Computed values

Task: estimate the r2SCAN+rVV10 result for Ti0.38Ge0.33Ta0.29O2.145 glass (remark: a learned potential made the glass; this method failed its lab check; its conductivities tend to be low).
Answer: Allen-Feldman thermal conductivity at 600 K 0.856 W/m·K

Q: What does r2SCAN give for glassy Ni0.63Cu0.09Si0.28 (remark: a learned potential made the glass; some cells are partly ordered)?
A: The Kubo–Greenwood electrical resistivity at 300 K is 117 μΩ-cm.

Q: What does r2SCAN+rVV10 give for SiZrOxNy glass (Si:Zr = 76:24, O:N = 75:25) (remark: a learned potential made the glass)?
A: The Cahill–Pohl κ_min at 300 K is 1.1 W/m·K, the high-temperature limit of the Cahill-Pohl minimum thermal conductivity is 1.3 W/m·K, the longitudinal sound velocity vl is 6.35 km s⁻¹ and the shear wave velocity is 3.61 km s⁻¹.

Task: estimate the HSE06 result for a missing O atom in Zr–O glass (33.3 at.% Zr and 66.7 at.% O) (remark: this method missed its lab check; a learned potential made the glass; only 5 of 12 sites gave a value).
Answer: standard deviation over sites of the vertical charge transition level above the VBM, charge -2 to -1 0.24 eV

Task: estimate the r2SCAN result for C at the Si position in Al–Si–O glass (25 at.% Al, 12.5 at.% Si and 62.5 at.% O) (mean over sites) (remark: the same calculation in HSE06 failed its lab check; a learned potential made the glass).
Answer: charge-state transition level (0/+) referenced to the VBM -0.09 eV, acceptor ionization energy (−/0) 4.36 eV, charge-state transition level (2−/−) referenced to the VBM 2.52 eV and charge-state transition level (2−/0) referenced to the VBM 3.44 eV

Q: What does r2SCAN give for glassy W0.64Ni0.36 (remark: a learned potential made the glass; some cells are partly ordered; this method failed its lab check)?
A: The total thermal conductivity (300 K) is 5.88 W/m·K, the 300 K electronic heat conductivity λe is 5.31 W/m·K and the κL(300 K) is 0.57 W/m·K.

Task: estimate the r2SCAN+rVV10 result for Si0.64Mg0.29Al0.07O1.675 glass (remark: a learned potential made the glass; this method failed its lab check; its conductivities tend to be low).
Answer: Allen-Feldman thermal conductivity at 100 K 0.472 W/m·K, Allen-Feldman thermal conductivity at 150 K 0.679 W/m·K, Allen-Feldman thermal conductivity at 200 K 0.822 W/m·K, Allen-Feldman thermal conductivity at 250 K 0.924 W/m·K, Allen-Feldman thermal conductivity at 400 K 1.10 W/m·K and Allen-Feldman thermal conductivity at 500 K 1.16 W/m·K

Q: What does r2SCAN+rVV10 give for amorphous Hf65Zr35 oxide (remark: a learned potential made the glass; this method failed its lab check; its conductivities tend to be low)?
A: The Allen-Feldman thermal conductivity at 100 K is 0.423 W/m·K, the Allen-Feldman thermal conductivity at 150 K is 0.590 W/m·K, the Allen-Feldman thermal conductivity at 200 K is 0.717 W/m·K, the Allen-Feldman thermal conductivity at 250 K is 0.808 W/m·K, the Allen-Feldman thermal conductivity at 400 K is 0.955 W/m·K and the Allen-Feldman thermal conductivity at 500 K is 1.00 W/m·K.

Task: estimate the r2SCAN result for Ca at the Si position in N-Si glass (42.9 at.% Si, balance N) (mean over sites, Fermi level at the valence band's top, against fcc Ca and Si) (remark: the same calculation in HSE06 failed its lab check in oxides; a learned potential made the glass).
Answer: formation energy of the 0 charge state 1.97 eV, formation energy of the -1 charge state 2.70 eV and formation energy of the -2 charge state 3.47 eV

Task: estimate the r2SCAN with HSE06's shift result for amorphous La55Y17Ba14Si14 oxynitride with 44% N (remark: a learned potential made the glass).
Answer: computed Tauc optical gap 2.941 eV and refractive index at a wavelength of 633 nm 2.290

Q: What does r2SCAN+rVV10 give for amorphous In76Zn24 oxide (remark: a learned potential made the glass)?
A: The Cahill–Pohl κ_min at 300 K is 0.89 W/m·K, the high-temperature limit of the Cahill-Pohl minimum thermal conductivity is 0.99 W/m·K, the longitudinal sound velocity vl is 4.97 km s⁻¹ and the shear wave velocity is 2.48 km s⁻¹.

Task: estimate the r2SCAN+rVV10 result for non-crystalline 18.3Al$_{2}$O$_{3}$–35.5TiO$_{2}$–33.1HfO$_{2}$–13SrO (mol%) (remark: a learned potential made the glass).
Answer: density ρ 5.538 g cm⁻³, Young's modulus 124.584 GPa, mean number of nearest neighbours around a cation 5.721, average bond distance 2.060 Å and formation energy relative to the pure elements -3.415 eV/atom

Task: estimate the HSE06 result for SiAlScOxNy glass (Si:Al:Sc = 37:36:27, O:N = 75:25) (remark: a learned potential made the glass).
Answer: computed band gap Eg including band-tail states 4.489 eV

Q: What does r2SCAN+rVV10 give for amorphous Zn71Ga15In14 oxide (remark: a learned potential made the glass; this method failed its lab check; its conductivities tend to be low)?
A: The Allen-Feldman thermal conductivity at 600 K is 0.841 W/m·K.

Task: estimate the r2SCAN+rVV10 result for SiAlOxNy glass (Si:Al = 82:18, O:N = 32:68) (remark: a learned potential made the glass).
Answer: density ρ 2.944 g cm⁻³, Young's modulus 202.027 GPa, mean number of nearest neighbours around a cation 4.079, average bond distance 1.742 Å and formation energy relative to the pure elements -1.637 eV/atom

Task: estimate the r2SCAN+rVV10 result for amorphous In56W17Al15Si12 oxide (remark: a learned potential made the glass).
Answer: optical dielectric constant 3.68 and relative permittivity εr (static) 13.1